DFT-r2SCAN gives tetragonal NbRe$_{3}$ (P4$_{2}$/mmc) a DOS near E$_{F}$ (about ±0.2 eV) of 0.820 states/eV per atom.
r²SCAN+SOC predicts that monoclinic MnAu$_{4}$ (C2/m) (remark: not the ground state) has a theoretical energy gap of 0.0 eV.